First-principles data

[PBEsol] Au4CuGa2Sr (10-10) surface (R-3m), 3.8 Å film: theoretical electronic band gap = 0.00 eV
[r2SCAN+rVV10] Cl6InMgV (P312), neutral vacant Cl site, 27-atom cell, from the pure elements (remark: doubtful: it includes the strain energy of another functional's geometry): ΔE_f = 2.27 eV
[HSE06] AlGa4Sb5 (100) surface (I-4m2), 4.3 Å film: conduction band minimum below the vacuum level = 3.76 eV
[PBEsol] MoTa7 (Pmmm): DOS near E_F (about ±0.4 eV) = 1.150 states/eV per atom
[PBEsol+D3(BJ)] AlInTe3 (Cc): theoretical minimum direct band gap = 1.059 eV
[PBEsol] As3Ga5Sb2 (100) surface (I-4m2), 4.1 Å film: ionization potential (IP) = 4.85 eV
[r2SCAN] Mg2S8ScTi3 (R-3m), N incorporated on the S sublattice (next to 1 Mg and 3 Ti), 1 in 16 (remark: doubtful: the average over energy may be far from the value at the Fermi level itself, and can even change the other way): DOS near E_F (about ±0.4 eV) = 0.596 states/eV per atom
[r2SCAN+D3(BJ)] 1T-S2Ti (remark: doubtful: the gap is so narrow that the bands may be crossed or inverted): theoretical electronic band gap = 0.14 eV [expt.: band gap = 0.3 eV (CdI2 type, single crystal)]
[HISS] F2Hg3S2 (I213): theoretical maximum gap around the Fermi energy = 3.769 eV, theoretical occupied-unoccupied gap = 3.769 eV
[r2SCAN] AlGe7Zr4 (C2), neutral Al antisite on the Ge site (site 5 of 5), 48-atom cell, from the pure elements: ΔE_f = 0.15 eV
[HSE12] SrPdCuGe2 (I-4m2), (100) surface, 6.5 Å film (remark: doubtful: it includes the strain energy of another functional's geometry): surface energy σ = 1.03 J m-2
[PBEsol] SSb2SeTe2 (P-1): formation energy from the elements = -0.12 eV atom⁻¹